According to ωB97M-V/SMD//B3LYP-D4 with no outer waters, aqueous [Sn(NO3)(OH)(H2O)] (roughly pyramidal, with the ion at the apex, singlet, ligand bound by 2 O; ligand, in any protonation state: nitrate) has an intrinsic atomic orbital charge on Sn of 1.17 e, an intrinsic atomic orbital charge on the NO3 ligand of -0.74 e, an intrinsic atomic orbital charge on the water ligand of 0.17 e, an intrinsic atomic orbital charge on the hydroxide ligand of -0.59 e and an intrinsic atomic orbital charge on the most positive H of 0.440 e.